Compound & System & Functional & Remark & Result \\
\hline
low-density amorphous structure of InGaZnO4 at 5.53 grams per cubic centimetre & In atom (bonded to 6 O; 3.59 Å from the defect) at an O vacancy holding one H (charge -1; as H on metal; the missing O was bonded to 3 In and 1 Ga; nearest metals Zn at 1.4 Å, In at 1.8 Å, In at 2.3 Å, Ga at 3.0 Å and Ga at 3.5 Å) & r2SCAN & such values missed their lab check, which had only other elements; a learned potential made the glass; metals trap two of the electrons, and in HSE06 such forms are almost never as stable as charge +1; includes a lasting rearrangement of the glass & quadrupole coupling constant C_Q of ¹¹⁵In -123 MHz; quadrupole asymmetry parameter η 0.26 \\
a-In–Ga–Zn–O with cation ratio In:Ga:Zn = 2:1:1 & In atom (bonded to 5 O; 2.59 Å from the defect) at an O vacancy (charge 0; the missing O was bonded to 3 In and 1 Zn; nearest metals Zn at 1.7 Å, In at 1.8 Å, In at 2.2 Å, In at 2.6 Å and Zn at 3.5 Å) & r2SCAN & such values missed their lab check, which had only other elements; a learned potential made the glass & quadrupole coupling constant C_Q of ¹¹⁵In 393 MHz; quadrupole asymmetry parameter η 0.14 \\
a-In–Ga–Zn–O with cation ratio In:Ga:Zn = 10:1:1 & In atom (bonded to 6 O at 2.13 to 2.41 Å), no defects, quench #3 & r2SCAN with semicore states & such values missed their lab check, which had only other elements; a learned potential made the glass; the sign means little, as η is near 1 & quadrupole coupling constant C_Q of ¹¹⁵In -84 MHz \\
a-In–Ga–Zn–O with cation ratio In:Ga:Zn = 2:2:1 & In atom (neighbours O at 2.07, 2.08, 2.09, 2.20 and 2.23 Å; nearest metal Ga at 2.95 Å; 3.64 Å from the defect) at interstitial H (charge +1; as a hydroxyl; nearest metals In at 2.4 Å, In at 2.6 Å, Ga at 2.7 Å, In at 3.1 Å and In at 3.3 Å) & LAK on r2SCAN geometries & such values missed their lab check, which had only other elements; a learned potential made the glass; includes a lasting rearrangement of the glass & quadrupole coupling constant C_Q of ¹¹⁵In 185 MHz; quadrupole asymmetry parameter η 0.75 \\
In-Ga-O in the amorphous phase (In:Ga at. ratio 3:1) & In atom (bonded to 5 O at 2.06 to 2.21 Å), no defects, quench #1 & LAK on r2SCAN geometries & such values missed their lab check, which had only other elements; a learned potential made the glass & quadrupole coupling constant C_Q of ¹¹⁵In -222 MHz \\
a-In–Ga–Zn–O with cation ratio In:Ga:Zn = 3:1:2 & In atom (bonded to 6 O at 2.07 to 2.40 Å), no defects, quench #6 & r2SCAN with semicore states & such values missed their lab check, which had only other elements; a learned potential made the glass & quadrupole coupling constant C_Q of ¹¹⁵In 316 MHz \\
a-In–Ga–Zn–O with cation ratio In:Ga:Zn = 1:1:2 & In atom (neighbours O at 2.05, 2.07, 2.17, 2.27 and 2.42 Å; nearest metal Zn at 3.10 Å; 3.54 Å from the defect) at an O vacancy (charge +2; the missing O was bonded to 1 In, 1 Ga and 2 Zn; nearest metals Zn at 1.8 Å, In at 2.3 Å, Zn at 2.5 Å, Zn at 3.0 Å and Ga at 3.1 Å) & HSE06 on r2SCAN geometries & such values missed their lab check, which had only other elements; a learned potential made the glass; includes a lasting rearrangement of the glass; the sign means little, as η is near 1 & quadrupole coupling constant C_Q of ¹¹⁵In -403 MHz; quadrupole asymmetry parameter η 0.92 \\
a-In–Ga–Zn–O with cation ratio In:Ga:Zn = 5:1:6 & In atom (bonded to 7 O; 3.91 Å from the defect) at an O vacancy holding two H (charge +2; as one H on metal and a hydroxyl; the missing O was bonded to 1 In and 3 Zn; nearest metals Zn at 1.8 Å, In at 2.0 Å, Zn at 2.4 Å, Zn at 2.4 Å and In at 3.6 Å) & r2SCAN & such values missed their lab check, which had only other elements; a learned potential made the glass; includes a lasting rearrangement of the glass & quadrupole coupling constant C_Q of ¹¹⁵In 183 MHz; quadrupole asymmetry parameter η 0.39 \\
a-In–Ga–Zn–O with cation ratio In:Ga:Zn = 1:3:2 & In atom (bonded to 5 O; 2.56 Å from the defect) at an O vacancy holding one H (charge +1; as H on metal; the missing O was bonded to 2 In, 1 Ga and 1 Zn; nearest metals Ga at 1.7 Å, In at 2.1 Å, In at 2.6 Å, Zn at 2.6 Å and Ga at 3.7 Å) & r2SCAN & such values missed their lab check, which had only other elements; a learned potential made the glass & quadrupole coupling constant C_Q of ¹¹⁵In 431 MHz; quadrupole asymmetry parameter η 0.72 \\
a-In–Ga–Zn–O with cation ratio In:Ga:Zn = 2:1:2 & In atom (bonded to 4 O; 3.45 Å from the defect) at an O vacancy holding one H (charge -1; as H on metal; the missing O was bonded to 1 In, 1 Ga and 1 Zn; nearest metals Ga at 1.9 Å, Zn at 1.9 Å, In at 2.2 Å, In at 3.5 Å and Ga at 3.5 Å) & HSE06 on r2SCAN geometries & such values missed their lab check, which had only other elements; a learned potential made the glass; it may ionize in a larger cell; metals trap two of the electrons, and in HSE06 such forms are almost never as stable as charge +1 & quadrupole coupling constant C_Q of ¹¹⁵In 345 MHz \\
amorphous In2O3 & In atom (with a share of the trapped electrons; neighbours O at 2.14, 2.14, 2.16 and 2.45 Å; nearest metal In at 2.88 Å; 3.1 Å from the defect) at interstitial H (charge -1; as a hydroxyl; nearest metals In at 2.4 Å, In at 2.5 Å, In at 2.6 Å, In at 2.8 Å and In at 3.1 Å) & r2SCAN & such values missed their lab check, which had only other elements; a learned potential made the glass; the structure isn't a minimum in HSE06; metals trap two of the electrons, and in HSE06 such forms are almost never as stable as charge +1; includes a lasting rearrangement of the glass & quadrupole coupling constant C_Q of ¹¹⁵In 219 MHz; quadrupole asymmetry parameter η 0.74 \\
amorphous In-Ga-Zn oxide (In:Ga:Zn = 3:2:1) & In atom (bonded to 6 O; 3.77 Å from the defect) at an O vacancy (charge 0; the missing O was bonded to 2 In and 1 Ga; nearest metals In at 1.8 Å, In at 2.3 Å, Ga at 2.6 Å, Ga at 3.0 Å and Ga at 3.3 Å) & r2SCAN & such values missed their lab check, which had only other elements; a learned potential made the glass; it may ionize in a larger cell & quadrupole coupling constant C_Q of ¹¹⁵In -218 MHz; quadrupole asymmetry parameter η 0.70 \\
In-Ga-O in the amorphous phase (In:Ga at. ratio 2:1) & In atom (bonded to 7 O at 2.12 to 2.45 Å), no defects, quench #1 & r2SCAN & such values missed their lab check, which had only other elements; a learned potential made the glass & quadrupole coupling constant C_Q of ¹¹⁵In 130 MHz; quadrupole asymmetry parameter η 0.74 \\
In-Ga-O in the amorphous phase (In:Ga at. ratio 1:1) & In atom (bonded to 6 O; to 7 O without the defect; 2.89 Å from the defect) at interstitial H (charge -1; as a hydroxyl; nearest metals In at 2.4 Å, In at 2.5 Å, Ga at 2.8 Å, In at 2.9 Å and In at 3.0 Å) & HSE06 on r2SCAN geometries & such values missed their lab check, which had only other elements; a learned potential made the glass; it may ionize in a larger cell; metals trap two of the electrons, and in HSE06 such forms are almost never as stable as charge +1; includes a lasting rearrangement of the glass & quadrupole coupling constant C_Q of ¹¹⁵In 101 MHz \\